Calculations on oxygen vacancy near the a-HfO$_{2}$/a-InGaZn$_{4}$O$_{7}$ interface (site in the amorphous HfO$_{2}$ film, 1.8 Å off interface 2, CN = 3 (Hf)) with TASK (remark: one site in one model; shallow levels aren't counted; the defect moves or rebonds away from this site; a lower structure may be missing) yield a stable charge state q for any E$_{F}$ in the a-InGaZn$_{4}$O$_{7}$ gap of 2 e.